Calculations on KSnBrF2 (space group P21/m) with r2SCAN+rVV10 yield a mean Bader basin volume (K) of 20.0 Å³, a mean Bader basin volume (Sn) of 25.2 Å³, a mean Bader basin volume (Br) of 40.5 Å³ and a mean Bader basin volume (F) of 14.8 Å³. Calculations on CrRh6Zn (space group P4/mmm) with r2SCAN meta-GGA yield a mean Bader basin volume (Cr) of 9.4 Å³, a mean Bader basin volume (Rh) of 14.8 Å³ and a mean Bader basin volume (Zn) of 10.4 Å³. With r2SCAN+rVV10, we obtain for Cs3CuTeS9 (space group Cmce) a mean Bader basin volume (Cs) of 37.2 Å³, a mean Bader basin volume (Cu) of 13.6 Å³, a mean Bader basin volume (Te) of 26.3 Å³ and a mean Bader basin volume (S) of 28.6 Å³. With r2SCAN meta-GGA, we obtain for CeIrPtSi2 (space group P4/nmm) a mean Bader basin volume (Ce) of 18.8 Å³, a mean Bader basin volume (Ir) of 21.6 Å³, a mean Bader basin volume (Pt) of 23.9 Å³ and a mean Bader basin volume (Si) of 11.3 Å³. Calculations on ScPd4Cu (space group Cmmm) with r2SCAN meta-GGA yield a mean Bader basin volume (Sc) of 9.5 Å³, a mean Bader basin volume (Pd) of 16.9 Å³ and a mean Bader basin volume (Cu) of 12.6 Å³. With r2SCAN meta-GGA, we obtain for KYP4O12 (space group P21) a mean Bader basin volume (K) of 19.8 Å³, a mean Bader basin volume (Y) of 12.1 Å³, a mean Bader basin volume (P) of 2.9 Å³ and a mean Bader basin volume (O) of 16.0 Å³. Calculations on La5O2NS4 (space group C2/m) with r2SCAN meta-GGA yield a mean Bader basin volume (La) of 20.6 Å³, a mean Bader basin volume (O) of 14.4 Å³, a mean Bader basin volume (N) of 18.4 Å³ and a mean Bader basin volume (S) of 29.1 Å³. With r2SCAN+rVV10, we obtain for La4GaTeSe2 (space group P2/m) a mean Bader basin volume (La) of 24.4 Å³, a mean Bader basin volume (Ga) of 36.9 Å³, a mean Bader basin volume (Te) of 40.5 Å³ and a mean Bader basin volume (Se) of 34.1 Å³. With r2SCAN meta-GGA, we obtain for Y2TiSi2 (space group P4/mbm) a mean Bader basin volume (Y) of 16.4 Å³, a mean Bader basin volume (Ti) of 19.1 Å³ and a mean Bader basin volume (Si) of 27.2 Å³. With r2SCAN meta-GGA, we obtain for Li2Ga3SbO8 (space group R-3m) a mean Bader basin volume (Li) of 3.2 Å³, a mean Bader basin volume (Ga) of 7.1 Å³, a mean Bader basin volume (Sb) of 8.9 Å³ and a mean Bader basin volume (O) of 13.9 Å³. With r2SCAN meta-GGA, we obtain for Ta2WB2 (space group P4/mbm) a mean Bader basin volume (Ta) of 12.2 Å³, a mean Bader basin volume (W) of 15.7 Å³ and a mean Bader basin volume (B) of 10.3 Å³. With r2SCAN+rVV10, we obtain for Ca8As5Br (space group I-4) a mean Bader basin volume (Ca) of 14.7 Å³, a mean Bader basin volume (As) of 40.6 Å³ and a mean Bader basin volume (Br) of 35.6 Å³.